DFT results

compound	space group	method	result
triclinic UI2Br4	P-1, no. 2	r2SCAN+rVV10 shifted to the HSE06 gap	RI at 589 nm (vibration direction 66° from b) 2.64; RI at 589 nm (vibration direction 31° from b) 2.72; index of refraction at 589 nm for light polarized 23° from the c-axis 3.95
monoclinic Tl3Cu3V2S8	C2, no. 5	r2SCAN shifted to the HSE06 gap	index of refraction at 589 nm for light polarized perpendicular to the ab-plane 3.01; n (E ∥ a, λ = 589 nm) 3.08; nb(589 nm) 3.23
monoclinic K3CeNp2S6	C2/m, no. 12	r2SCAN+rVV10 shifted to the HSE06 gap	index of refraction at 589 nm for light polarized perpendicular to the ab-plane 2.15; refractive index at 589 nm in a direction 12° from the a axis 2.99; RI at 589 nm (vibration direction 12° from b) 2.99
monoclinic CdCN3H6Br3 (guanidinium tribromocadmate)	C2/c, no. 15	r2SCAN+rVV10 shifted to the HSE06 gap	index of refraction at 589 nm approximately perpendicular to the bc-plane 1.75; index of refraction at 589 nm for light polarized 3° from the c-axis 1.85; nb(589 nm) 1.86
InAsSe3	C2/m	r2SCAN+rVV10 shifted to the HSE06 gap	index of refraction at 589 nm for light polarized 5° from the c-axis 2.76; nb(589 nm) 3.04; index of refraction at 589 nm approximately perpendicular to the bc-plane 3.10
NaBa4B10O18BrF2	P21/c	r2SCAN shifted to the HSE06 gap	nb(589 nm) 1.67; index of refraction at 589 nm for light polarized 5° from the c-axis 1.67; index of refraction at 589 nm approximately perpendicular to the bc-plane 1.68
Sb2O(SO4)(TeO3)	P-1	r2SCAN shifted to the HSE06 gap	index of refraction at 589 nm for light polarized 24° from the c-axis 1.97; refractive index at 589 nm in a direction 10° from the a axis 2.00; RI at 589 nm (vibration direction 36° from b) 2.04
AgPdPtO4	Imma	r2SCAN shifted to the HSE06 gap	n (E ∥ a, λ = 589 nm) 3.60; nb(589 nm) 3.66; nc(589 nm) 4.73
triclinic MgV2O2F6	P1, no. 1	r2SCAN+U shifted to the HSE06 gap	index of refraction at 589 nm almost perpendicular to the ab-plane 1.55; RI at 589 nm (vibration direction 12° from b) 1.80; refractive index at 589 nm in a direction 15° from the a axis 1.94
rhombohedral PbSn3Br8	R-3m, no. 166	r2SCAN+rVV10 shifted to the HSE06 gap	refractive index perpendicular to the c axis at 589 nm 2.44; nc(589 nm) 2.35
triclinic PdTeIBr	P-1, no. 2	r2SCAN+rVV10 shifted to the HSE06 gap	refractive index at 589 nm in a direction 19° from the a axis 4.11; index of refraction at 589 nm for light polarized 28° from the c-axis 4.41; RI at 589 nm (vibration direction 51° from b) 4.93
tetragonal AcPaMo2O8	I-4, no. 82	r2SCAN+U shifted to the HSE06 gap	refractive index perpendicular to the c axis at 589 nm 3.20; nc(589 nm) 2.88
rhombohedral Ag2Mn3Br8	R-3m, no. 166	r2SCAN+U+rVV10 shifted to the HSE06 gap	refractive index perpendicular to the c axis at 589 nm 2.03; nc(589 nm) 2.06
triclinic LiInNb3Cl9	P-1, no. 2	r2SCAN shifted to the HSE06 gap	index of refraction at 589 nm for light polarized 4° from the c-axis 2.09; RI at 589 nm (vibration direction 43° from b) 2.13; refractive index at 589 nm in a direction 20° from the a axis 2.15
trigonal Fr2KBr3	P-3m1, no. 164	r2SCAN+rVV10 shifted to the HSE06 gap	refractive index perpendicular to the c axis at 589 nm 1.67; nc(589 nm) 1.68
trigonal GdAg2InO4	P-3m1, no. 164	r2SCAN shifted to the HSE06 gap	refractive index perpendicular to the c axis at 589 nm 2.27; nc(589 nm) 2.17
monoclinic NaICl3	C2/m, no. 12	r2SCAN+rVV10 shifted to the HSE06 gap	refractive index at 589 nm in a direction 25° from the a axis 1.76; nb(589 nm) 2.96; index of refraction at 589 nm for light polarized 23° from the c-axis 5.09
TlBa3IrO6	R-3c	r2SCAN shifted to the HSE06 gap	refractive index perpendicular to the c axis at 589 nm 2.17; nc(589 nm) 2.00
AgScTe2	P-3m1	r2SCAN+rVV10 shifted to the HSE06 gap	refractive index perpendicular to the c axis at 589 nm 4.98; nc(589 nm) 3.78
tetragonal MgRhOsO6	P4_2nm, no. 102	r2SCAN shifted to the HSE06 gap	refractive index perpendicular to the c axis at 589 nm 2.51; nc(589 nm) 2.50
tetragonal CsTlPbF4	I4mm, no. 107	r2SCAN shifted to the HSE06 gap	refractive index perpendicular to the c axis at 589 nm 1.76; nc(589 nm) 1.78
triclinic Ba4Ti11O26	P1, no. 1	r2SCAN shifted to the HSE06 gap	RI at 589 nm (vibration direction 16° from b) 2.18; refractive index at 589 nm in a direction 5° from the a axis 2.18; index of refraction at 589 nm almost perpendicular to the ab-plane 2.25
NaCu2(SeO4)2(OH)2	C2/m	r2SCAN shifted to the HSE06 gap	index of refraction at 589 nm for light polarized 22° from the c-axis 1.93; refractive index at 589 nm in a direction 52° from the a axis 2.23; RI at 589 nm (vibration direction 9° from b) 2.81
C14H16N2S4	C2/c	r2SCAN+rVV10 shifted to the HSE06 gap	index of refraction at 589 nm for light polarized 10° from the c-axis 1.80; nb(589 nm) 1.92; refractive index at 589 nm in a direction 14° from the a axis 1.97
monoclinic NaIn5Br6	C2/m, no. 12	r2SCAN+rVV10 shifted to the HSE06 gap	refractive index at 589 nm in a direction 34° from the a axis 2.77; index of refraction at 589 nm for light polarized 22° from the c-axis 2.83; nb(589 nm) 3.48
tetragonal PrGdV2O8	I-4m2, no. 119	r2SCAN shifted to the HSE06 gap	refractive index perpendicular to the c axis at 589 nm 2.01; nc(589 nm) 2.19
monoclinic Cs4Rb2Zn2O5	Cm, no. 8	r2SCAN shifted to the HSE06 gap	index of refraction at 589 nm for light polarized 34° from the c-axis 1.81; nb(589 nm) 1.89; refractive index at 589 nm in a direction 38° from the a axis 1.90
tetragonal Li2CeLuF8	I-4, no. 82	r2SCAN+U shifted to the HSE06 gap	refractive index perpendicular to the c axis at 589 nm 1.48; nc(589 nm) 1.50
C18H22NiO14	P-1	r2SCAN+rVV10 shifted to the HSE06 gap	refractive index at 589 nm in a direction 52° from the a axis 1.50; refractive index at 589 nm in a direction 43° from the a axis 1.87; RI at 589 nm (vibration direction 37° from b) 1.91
Sr2LaF8	Immm	r2SCAN shifted to the HSE06 gap	n (E ∥ a, λ = 589 nm) 1.57; nb(589 nm) 2.64; nc(589 nm) 1.76
TlMnVBr6	C2	r2SCAN+U+rVV10 shifted to the HSE06 gap	refractive index at 589 nm in a direction 33° from the a axis 2.06; index of refraction at 589 nm for light polarized 32° from the c-axis 2.15; nb(589 nm) 2.24
monoclinic Rb2AgVBr6	C2/m, no. 12	r2SCAN+U+rVV10 shifted to the HSE06 gap	refractive index at 589 nm in a direction 3° from the a axis 2.00; nb(589 nm) 2.01; index of refraction at 589 nm almost perpendicular to the ab-plane 2.37